First-principles data

| Crystal | Space group | Case | Method | Result |
|---|---|---|---|---|
| CsTlCu2Cl4 | I222 | (010) face, film 7.9 angstroms in thickness | vdW-DF2 | E_vac − E_CBM 3.2 eV |
| MgLaScIn | F-43m | neutral missing Mg atom (v_Mg), periodic cell with 32 atoms | HSE12 | near-Fermi-level density of states (DOS, window half-width ≈ 0.4 eV) 0.529 states/eV per atom |
| SnAu2F8 | P-1 | 2D form, 1 ML | rVV10 | cleaving energy 0.3 J m⁻² |
| Mg2Pd3Sn | P-3m1 | (10-10) surface, 11.7 Å film | DFT (r2SCAN) | surface energy γ 1.2 J m⁻² |
| 1T-hafnium(IV) selenide | P-3m1 | 2D form, 1 ML | DFT-LDA | mh* (harmonic average over directions) 0.153 mₑ |
| Sc3Pd12Sb | P4/mmm | - | SG4 | near-Fermi-level density of states (DOS, window half-width ≈ 0.4 eV) 0.564 states/eV per atom |
| Pt12AlGa3 | P-42m | - | DFT (r2SCAN) | D_calc 17.90 g/cm^3; mean nearest-neighbour distance 2.599 angstrom; a-axis length 5.500 angstrom; lattice parameter c 7.903 angstrom; mean Al–neighbor distance (12 nearest neighbors) 2.764 angstrom; mean Ga–neighbor distance (12 nearest neighbors) 2.774 angstrom |
| BaSrPbS4 | P21/m | - | M11 | calculated Eg 6.6 eV |
| Y2NiF8 | C2/m | (001) surface, 8.6 Å film | DFT (PBEsol) | surface energy γ 0.7 J m⁻² |
| Hf3TiNi2Si4 | Amm2 | - | DFT (PBEsol) | bulk modulus K 171 GPa |
| ThPt4Ge12 | Im-3 | neutral Th interstitial, 34-atom cell, from the pure elements | DFT (PBEsol) | E_f 0.2 eV |
| BaPdO3 | P6_3mc | (10-10) face, film 9.8 angstroms in thickness | DFT-LDA | ionization potential (IP) 3.7 eV |